Computed values

We ran LAK on r2SCAN geometries on an O vacancy with one H 3.8 Å away (charge 0; as H on metal; the missing O was bonded to 1 In and 2 Ga; the metals nearest to the vacant site are In at 1.5 Å, Ga at 1.8 Å, Zn at 2.3 Å, Ga at 2.8 Å and Zn at 3.7 Å) in non-crystalline In–Ga–Zn oxide with [In]:[Ga]:[Zn] = 1:2:1 (remark: not checked against measurements; a learned potential made the glass; this form is never the stable one in HSE06) and found that its standard deviation of the whole ESR pattern from In, Ga and H hyperfine splittings is 310.5 mT, its standard deviation of the whole ESR pattern from In, Ga and H hyperfine splittings (without the nucleus that adds most) is 18.8 mT and its participation ratio of the spin (as a share of a cell of about 170 atoms) is 0.048. When an O vacancy holding one H (charge 0; as H on metal; the missing O was bonded to 1 Ga and 2 Zn; nearest metals Zn at 1.8 Å, Zn at 2.1 Å, Zn at 2.7 Å, Ga at 2.7 Å and Zn at 2.8 Å) in amorphous Ga-Zn oxide (Ga:Zn = 1:5) is calculated with LAK on r2SCAN geometries (remark: not checked against measurements; a learned potential made the glass; this form is never the stable one in HSE06), the standard deviation of the whole ESR pattern from In, Ga and H hyperfine splittings is 32.6 mT, the standard deviation of the whole ESR pattern from In, Ga and H hyperfine splittings (without the nucleus that adds most) is 1.2 mT and the participation ratio of the spin (as a share of a cell of about 150 atoms) is 0.054. We ran r2SCAN on an O vacancy with two H 2.3 and 2.4 Å away (charge +1; as H2; the missing O was bonded to 3 Ga; the metals nearest to the vacant site are Ga at 1.7 Å, Ga at 2.6 Å, Ga at 2.8 Å, Ga at 2.9 Å and Ga at 3.4 Å) in amorphous gallium-zinc oxide (5:1 Ga:Zn) (remark: not checked against measurements; a learned potential made the glass; this form is never the stable one in HSE06) and found that its standard deviation of the whole ESR pattern from In, Ga and H hyperfine splittings is 161.5 mT, its standard deviation of the whole ESR pattern from In, Ga and H hyperfine splittings (without the nucleus that adds most) is 4.7 mT and its participation ratio of the spin (as a share of a cell of about 170 atoms) is 0.018. We ran HSE06 on r2SCAN geometries on an O vacancy holding one H (charge 0; with one electron trapped on metals) in amorphous In-Ga oxide (In:Ga = 1:1) (remark: not checked against measurements; a learned potential made the glass; such forms are almost never the stable ones; some sites may ionize in a larger cell; some sites have a separate and much higher structure than the next lower charge's) and found that its standard deviation of the whole ESR pattern from In, Ga and H hyperfine splittings (mean over 12 sites) is 400.5 mT, its standard deviation of the whole ESR pattern from In, Ga and H hyperfine splittings (lowest of 12 sites) is 96.8 mT, its standard deviation of the whole ESR pattern from In, Ga and H hyperfine splittings (highest of 12 sites) is 857.9 mT and its scatter (1σ) of the standard deviation of the whole ESR pattern from In, Ga and H hyperfine splittings (over 12 sites) is 296.3 mT. When an O vacancy holding one H (charge 0; with one electron trapped on metals) in non-crystalline In–Ga–Zn oxide with [In]:[Ga]:[Zn] = 5:1:3 is calculated with r2SCAN (remark: not checked against measurements; a learned potential made the glass; such forms are almost never the stable ones; most sites may ionize in a larger cell; some sites aren't minima in HSE06; some sites ionize in HSE06), the standard deviation of the whole ESR pattern from In, Ga and H hyperfine splittings (mean over 5 sites) is 292.3 mT, the standard deviation of the whole ESR pattern from In, Ga and H hyperfine splittings (lowest of 5 sites) is 66.9 mT, the standard deviation of the whole ESR pattern from In, Ga and H hyperfine splittings (highest of 5 sites) is 531.6 mT and the scatter (1σ) of the standard deviation of the whole ESR pattern from In, Ga and H hyperfine splittings (over 5 sites) is 173.3 mT. When an O vacancy (charge +1; the missing O was bonded to 2 Ga and 1 Zn; nearest metals Ga at 1.9 Å, Zn at 2.3 Å, Ga at 2.4 Å, Zn at 3.1 Å and Ga at 3.5 Å) in amorphous In-Ga-Zn oxide (In:Ga:Zn = 1:1:2) is calculated with HSE06 on r2SCAN geometries (remark: not checked against measurements; a learned potential made the glass; this form is never the stable one in HSE06), the standard deviation of the whole ESR pattern from In, Ga and H hyperfine splittings is 81.7 mT, the standard deviation of the whole ESR pattern from In, Ga and H hyperfine splittings (without the nucleus that adds most) is 7.1 mT and the participation ratio of the spin (as a share of a cell of about 160 atoms) is 0.039. We ran HSE06 on r2SCAN geometries on an O vacancy with one H 2.1 Å away (charge 0; as H on metal; the missing O was bonded to 2 Ga; the metals nearest to the vacant site are Ga at 1.2 Å, Ga at 2.2 Å, Ga at 3.2 Å, Ga at 3.5 Å and Ga at 3.5 Å) in am-Ga2O3 (remark: not checked against measurements; a learned potential made the glass; this form is never the stable one in HSE06) and found that its standard deviation of the whole ESR pattern from In, Ga and H hyperfine splittings is 61.5 mT, its standard deviation of the whole ESR pattern from In, Ga and H hyperfine splittings (without the nucleus that adds most) is 9.9 mT and its participation ratio of the spin (as a share of a cell of about 180 atoms) is 0.023.